formula; system; functional; remark; base-10 logarithm of the oxidized-TiN-to-SiO2 uptake rate ratio at 250 °C; base-10 logarithm of the oxidized-TiN-to-SiO2 uptake rate ratio at 400 °C; base-10 logarithm of the oxidized-TiN-to-SiO2 uptake rate ratio at 550 °C
TiN(111), with a full layer of O in the places of the next N, and H on one O in three versus amorphous SiO2 with 4.1 OH per nm²; initial uptake of MoOCl4 with no inhibitor, precursor at 10 Pa; transition-state theory on r2SCAN+rVV10 (no better than guessing on published processes); "this method missed its lab check on sticking probabilities; first steps on ideal surfaces, not a film's selectivity; one patch of a glass that a learned potential made; the slab has a lower form; this approach missed its lab check on selectivity"; 1.2; 1.8; 2.3